Simulation summary

Q: What does PBEsol give for Rh2Mg(10-10) surface (#194) (8.8 Å thick film)?
A: The surface energy γ is 1.78 J m⁻².